C7H5I2O2Re (C2/m) by r²SCAN+SOC => valence spin splitting 0.00 meV, valence spin splitting coefficient α 0.00 eV Å, conduction spin splitting 0.00 meV, conduction spin splitting coefficient α 0.00 eV Å
sodium lutetium palladium oxide (NaLuPdO3) (C2/m) by r²SCAN+SOC => valence spin splitting 0.00 meV, valence spin splitting coefficient α 0.00 eV Å, conduction spin splitting 0.00 meV, conduction spin splitting coefficient α 0.00 eV Å
NaS7SiY3 (P63) by r²SCAN+SOC => valence spin splitting 26 meV, valence spin splitting coefficient α 0.28 eV Å, conduction spin splitting 0.00 meV
AsO7Sc3 (C2221) by r²SCAN+SOC => valence spin splitting 0.00 meV, conduction spin splitting 0.00 meV
Rb2AlF5 (P4/mmm) by r²SCAN+SOC => valence spin splitting 0.00 meV, valence spin splitting coefficient α 0.00 eV Å, conduction spin splitting 0.00 meV, conduction spin splitting coefficient α 0.00 eV Å
C20H22Br2I2N8O4S2 (P-1) by r²SCAN+SOC => valence spin splitting 0.00 meV, valence spin splitting coefficient α 0.00 eV Å, conduction spin splitting 0.00 meV, conduction spin splitting coefficient α 0.00 eV Å
sodium scandium zirconium sulfide (Na3Sc3ZrS8) (R-3m) by r²SCAN+SOC => valence spin splitting 0.00 meV, valence spin splitting coefficient α 0.00 eV Å, conduction spin splitting 0.00 meV, conduction spin splitting coefficient α 0.00 eV Å
Ag2ClF (Cmce) by r²SCAN+SOC => valence spin splitting 0.00 meV, valence spin splitting coefficient α 0.00 eV Å, conduction spin splitting 0.00 meV, conduction spin splitting coefficient α 0.00 eV Å
NaMg2AlS4 (I-42m) by r²SCAN+SOC => valence spin splitting 4 meV, conduction spin splitting 0.00 meV
Li2HgGa2Cl6 (P-1) by r²SCAN+SOC => valence spin splitting 0.00 meV, valence spin splitting coefficient α 0.00 eV Å, conduction spin splitting 0.00 meV, conduction spin splitting coefficient α 0.00 eV Å
cesium rubidium silver chloride (Cs2RbAgCl4) (Cmcm) by r²SCAN+SOC => valence spin splitting 0.00 meV, valence spin splitting coefficient α 0.00 eV Å, conduction spin splitting 0.00 meV, conduction spin splitting coefficient α 0.00 eV Å
Li2O7P2Pb (R32) by r²SCAN+SOC => valence spin splitting 0.00 meV, conduction spin splitting 56 meV, conduction spin splitting coefficient α 0.20 eV Å